crystal & case & functional & remark & electromechanical coupling coefficient k_t² [%] \\
\hline
wurtzite AlN with Mg on 25% of the cation sites and Hf on 25% of the cation sites, with the dopants filling whole columns along c & stress-free, Al24Mg12Hf12N48 cell & r2SCAN+rVV10 & this method missed its lab check & 24.0 \\
wurtzite GaN with Mg on 16.7% of the cation sites and Ti on 16.7% of the cation sites & (0001) film at +2% biaxial strain, one quasi-random Ga32Mg8Ti8N48 cell & r2SCAN+rVV10 & not checked against measurements & 8.5 \\
strontium-doped wurtzite Zn₀.₆₇Mg₀.₃₃O (16.7% of cation sites) & no applied stress, one SQS realization with cell contents Zn₂₄Mg₁₆Sr₈O₄₈ & DFT-LDA & not checked against measurements & 14.1 \\
beryllium- and hafnium-codoped wurtzite GaN, with 4.17% and 4.17% of cation sites occupied, respectively & no applied stress, one SQS realization with cell contents Ga₄₄Be₂Hf₂N₄₈ & r2SCAN+rVV10 & not checked against measurements & 1.9 \\